Calculated properties

Measurements on Ni (Fm-3m) find a saturation moment per atom of 0.6 μB (fcc). fcc nickel was studied in LDA, where its magnetic moment equals 0.6 μ_B/atom.
As measured, In2O3 (Ia-3) has an ionisation energy of 8.15 eV. A (0001)-oriented surface of corundum-type indium oxide (slab thickness = 4.8 Å) was studied in PBEsol+D3(BJ), where its ionization potential (IP) equals 5.8 eV.